Computed values

Al(EtCp)I adsorbed on Al-terminated Ni2Al3(10-11) by rev-vdW-DF2 (remark: some starts fell apart, so it may be short-lived) => shortest Al-Al bond length at the adsorbate/surface interface 2.64 angstrom, shortest C–Al bond length between adsorbate and surface 2.07 angstrom, shortest I–Al bond length between adsorbate and surface 2.80 angstrom, maximum C-C bond length within the adsorbate 1.55 angstrom, Al-C bond length of the adsorbed species 1.98 angstrom, Al-I bond length of the adsorbed species 2.83 angstrom